According to transition-state theory on HSE06-D3(BJ)//r2SCAN+rVV10, the reaction Mo(PhEt)2 → Mo(PhEt)* + PhEt (Mo(PhEt)2 = bis(ethylbenzene)molybdenum) at a full inhibitor layer of acetic acid (bound by AcOH + NH2* → C2H3O2* + NH3; 4.3 per nm²), less one molecule per cell, on amorphous Si3N4 surface with 4.3 NH2 nm⁻² and 4.3 NH nm⁻² (1.16 nm² cell, gas at 10 Pa) (remark: not checked against measurements; from a constrained structure, not a true saddle; its edge-sharing tetrahedra may be unusually reactive; one patch of a glass that a learned potential made; the slab has a lower form; the true top may be higher; with estimated vibrations) has a log10 of the first-order rate constant for reaction of the adsorbed species, in s⁻¹, at 250 °C of -9.6.
At the transition-state theory on rev-vdW-DF2//r2SCAN+rVV10 level, the reaction O-[C5H13O2Si]* + HfCl4 → O-HfCl3* + [C5H13O2Si]Cl at a full inhibitor layer of trimethoxy(propyl)silane (bound by Si(nPr)(OMe)3 + H* → SiC5H13O2* + CH4O; 1.6 per nm²), less one molecule per cell, on amorphous Ta2O5 with 4.7 OH/nm² (1.27 nm² cell, gas at 10 Pa) (remark: not checked against measurements; one patch of a glass that a learned potential made; the slab has a lower form; with estimated vibrations) shows a log10 of the first-order rate constant for reaction of the adsorbed species, in s⁻¹, at 250 °C of -11.0.
At the transition-state theory on optB88-vdW//r2SCAN+rVV10 level, the reaction AlCl3 → AlCl2* + Cl* at a full inhibitor layer of (dimethylamino)trimethylsilane (bound by SiMe3(NMe2) → SiC5H14N* + ½ H2; 1.9 per nm²), less one molecule per cell, on clean (0001) facet of Ru (1.57 nm² cell, gas at 10 Pa) (remark: not checked against measurements; an unconfirmed saddle; with estimated vibrations) shows a log10 of the first-order rate constant for reaction of the adsorbed species, in s⁻¹, at 250 °C of 11.8.
At the transition-state theory on optB88-vdW//r2SCAN+rVV10 level, the reaction OctPO3H2 → C8H18O3P* + H* (by O-H scission, opening one of the surface's Si-O bonds; OctPO3H2 = octylphosphonic acid) on methylated amorphous SiO2 (a model of SiOCH), with 2.8 Si-CH3 and 1.4 OH per nm² (2.90 nm² cell, gas at 10 Pa) (remark: r2SCAN+rVV10 missed its lab check on sticking probabilities; one patch of a glass that a learned potential made; the slab may have a lower form; with estimated vibrations) shows a log10 of the first-order rate constant for reaction of the adsorbed species, in s⁻¹, at 250 °C of -2.3.
According to transition-state theory on rev-vdW-DF2//r2SCAN+rVV10, the reaction aniline → C6H6N* + H* (by C-H scission) on bare Cu(111) (0.88 nm² cell, gas at 10 Pa) (remark: this method missed its lab check on sticking probabilities; with estimated vibrations) has a log10 of the first-order rate constant for reaction of the adsorbed species, in s⁻¹, at 250 °C of -0.1.
According to transition-state theory on optB88-vdW//r2SCAN+rVV10, the reaction [C2H3O2]* + Ru(tmm)(CO)3 → [C2H3O2]Ru(tmm)(CO)2* + CO (Ru(tmm)(CO)3 = tricarbonyl(trimethylenemethane)ruthenium) at a full inhibitor layer of acetic acid (bound by AcOH + OH* → C2H3O2* + H2O; 3.8 per nm²) on OH-terminated disordered RuO2 layer on Ru(0001) at 3.8 OH/nm², modelling native ruthenium oxide (1.57 nm² cell, gas at 10 Pa) (remark: not checked against measurements; an unconfirmed saddle; its electronic state is in doubt; one patch of a glass that a learned potential made; with estimated vibrations) has a log10 of the first-order rate constant for reaction of the adsorbed species, in s⁻¹, at 250 °C of -6.1.
According to transition-state theory on rev-vdW-DF2//r2SCAN+rVV10, the reaction AsH3 → AsH2* + H* on amorphous Al2O3 with 7.2 OH/nm² (1.11 nm² cell, gas at 10 Pa) (remark: this method missed its lab check on sticking probabilities; one patch of a glass that a learned potential made; the slab has a lower form; with estimated vibrations) has a log10 of the first-order rate constant for reaction of the adsorbed species, in s⁻¹, at 250 °C of -4.8.
At the transition-state theory on HSE06-D3(BJ)//r2SCAN+rVV10 level, the reaction butanal → butanal* (bound by its C and its O) on amorphous TiO2 with 4.1 OH/nm² (1.46 nm² cell, gas at 10 Pa) (remark: r2SCAN+rVV10 missed its lab check on sticking probabilities; one patch of a glass that a learned potential made; with estimated vibrations) shows a log10 of the first-order rate constant for reaction of the adsorbed species, in s⁻¹, at 250 °C of 6.7.
At the transition-state theory on HSE06-D3(BJ)//r2SCAN+rVV10 level, the reaction N-H* + Si2H6 → N-SiH2(SiH3)* + H2 on a-Si2N2O with mixed termination (1.7 NH2 + 3.4 OH + 3.4 NH per nm²) (1.18 nm² cell, gas at 10 Pa) (remark: r2SCAN+rVV10 missed its lab check on sticking probabilities; its edge-sharing tetrahedra may be unusually reactive; one patch of a glass that a learned potential made; the slab has a lower form; with estimated vibrations) shows a log10 of the first-order rate constant for reaction of the adsorbed species, in s⁻¹, at 250 °C of -3.6.
According to transition-state theory on rev-vdW-DF2//r2SCAN+rVV10, the reaction MoO2Cl2 → MoO2Cl* + Cl* at a full inhibitor layer of butylamine (bound by BuNH2 → C4H10N* + ½ H2; 5.6 per nm²) on clean TiN(100) (1.78 nm² cell, gas at 10 Pa) (remark: not checked against measurements; from a constrained structure, not a true saddle; the inhibitors move aside, over an unknown barrier; the rate leaves out the wait in a deeper state, so may be far too fast; the top may be a constrained point on the way into the layer; with estimated vibrations) has a log10 of the first-order rate constant for reaction of the adsorbed species, in s⁻¹, at 400 °C of 6.5.
At the transition-state theory on optB88-vdW//r2SCAN+rVV10 level, the reaction Hf(OtBu)4 → Hf(OtBu)3* + OtBu* (Hf(OtBu)4 = tetrakis(tert-butoxo)hafnium) on amorphous WO3 surface bearing 4.1 OH groups per square nanometer, a model of the native oxide on W metal (1.46 nm² cell, gas at 10 Pa) (remark: r2SCAN+rVV10 missed its lab check on sticking probabilities; a higher saddle may lie on the way; one patch of a glass that a learned potential made; with estimated vibrations) shows a log10 of the first-order rate constant for reaction of the adsorbed species, in s⁻¹, at 250 °C of 10.1.
At the transition-state theory on HSE06-D3(BJ)//r2SCAN+rVV10 level, the reaction SiH4 → SiH3* + H* on amorphous HfO2 with 6.7 OH/nm² (1.19 nm² cell, gas at 10 Pa) (remark: r2SCAN+rVV10 missed its lab check on sticking probabilities; a higher saddle may lie on the way; one patch of a glass that a learned potential made; other bonds change too; the saddle covers only part of the step; with estimated vibrations) shows a log10 of the first-order rate constant for reaction of the adsorbed species, in s⁻¹, at 250 °C of 4.2.
At the transition-state theory on optB88-vdW//r2SCAN+rVV10 level, the reaction MoCl5 → MoCl4* + Cl* at a full inhibitor layer of acetylacetone (enol) (bound by Hacac → C5H7O2* + ½ H2; 3.3 per nm²) on clean (110) facet of Mo (1.54 nm² cell, gas at 10 Pa) (remark: not checked against measurements; each molecule is taken to wait as the bound ion; from a constrained structure, not a true saddle; the adsorbed precursor is ionized, so this holds only at about one per cell; the top may be a constrained point on the way into the layer; with estimated vibrations) shows a log10 of the first-order rate constant for reaction of the adsorbed species, in s⁻¹, at 400 °C of 3.5.
According to transition-state theory on ωB97M-V//r2SCAN+rVV10, the reaction SiMe2(NMe2)2 → SiMe2(NMe2)* + NMe2* (SiMe2(NMe2)2 = bis(dimethylamino)dimethylsilane) on hydroxylated monoclinic ZrO2(-111), with 4.5 bridging OH per nm² (1.33 nm² cell, gas at 10 Pa) (remark: r2SCAN+rVV10 missed its lab check on sticking probabilities; a lower path may exist; includes a rearrangement of the surface; with estimated vibrations) has a log10 of the first-order rate constant for reaction of the adsorbed species, in s⁻¹, at 250 °C of -3.7.
At the transition-state theory on rev-vdW-DF2//r2SCAN+rVV10 level, the reaction Mo(CO)6 → Mo(CO)5* + CO* at a full inhibitor layer of butylphosphonic acid (bound by BuPO3H2 → PC4H10O3* + ½ H2; 5.4 per nm²) on clean (110) facet of W (1.48 nm² cell, gas at 10 Pa) (remark: not checked against measurements; a structure isn't fully relaxed; an inhibitor lifts off the surface, over an unknown barrier; from a constrained structure, not a true saddle; includes a rearrangement of the surface; the inhibitors move aside, over an unknown barrier; with estimated vibrations) shows a log10 of the first-order rate constant for reaction of the adsorbed species, in s⁻¹, at 250 °C of -40.8.
According to transition-state theory on optB88-vdW//r2SCAN+rVV10, the reaction Ru(chd)(CO)3 → RuC9H8O3* (in which its Ru-C bond parts; Ru(chd)(CO)3 = tricarbonyl(1,3-cyclohexadiene)ruthenium) on clean (111) facet of Pt (1.07 nm² cell, gas at 10 Pa) (remark: r2SCAN+rVV10 missed its lab check on sticking probabilities; its electronic state is in doubt; the adsorbed molecule has a nearly broken bond; the saddle may be that of another motion; with estimated vibrations) has a log10 of the first-order rate constant for reaction of the adsorbed species, in s⁻¹, at 250 °C of -4.7.
According to transition-state theory on rev-vdW-DF2//r2SCAN+rVV10, the reaction Hf(NMe2)4 → Hf(NMe2)3* + NMe2* (Hf(NMe2)4 = tetrakis(dimethylamido)hafnium) at a full inhibitor layer of 3-hexyne (bound by hexyne → C6H9* + ½ H2; 3.4 per nm²) on clean (0001) facet of Co (1.47 nm² cell, gas at 10 Pa) (remark: not checked against measurements; from a constrained structure, not a true saddle; with estimated vibrations) has a log10 of the first-order rate constant for reaction of the adsorbed species, in s⁻¹, at 250 °C of -25.3.
At the transition-state theory on HSE06-D3(BJ)//r2SCAN+rVV10 level, the reaction BCl3 → BCl2* + Cl* (opening one of the surface's Si-Si bonds) on H-terminated Si(100)-(2×1), one H per surface dimer atom (1.18 nm² cell, gas at 10 Pa) (remark: r2SCAN+rVV10 missed its lab check on sticking probabilities; with estimated vibrations) shows a log10 of the first-order rate constant for reaction of the adsorbed species, in s⁻¹, at 250 °C of -6.2.
At the transition-state theory on optB88-vdW//r2SCAN+rVV10 level, the reaction H2 → H* + H* on wz-CoO(0001) with 5.7 bridging OH nm⁻², as a model of the native oxide on cobalt (1.40 nm² cell, gas at 10 Pa) (remark: r2SCAN+rVV10 missed its lab check on barriers; this method nearly closes the oxide's gap; with estimated vibrations) shows a log10 of the first-order rate constant for reaction of the adsorbed species, in s⁻¹, at 250 °C of 7.9.
According to transition-state theory on optB88-vdW//r2SCAN+rVV10, the reaction MoOF4 → MoOF3* + F* on Cu2O(100) slab with 5.6 bridge-bonded OH per nm² (native Cu oxide model) (1.43 nm² cell, gas at 10 Pa) (remark: r2SCAN+rVV10 missed its lab check on sticking probabilities; a lower path may exist; an electron probably moves on adsorption; with estimated vibrations) has a log10 of the first-order rate constant for reaction of the adsorbed species, in s⁻¹, at 250 °C of 2.1.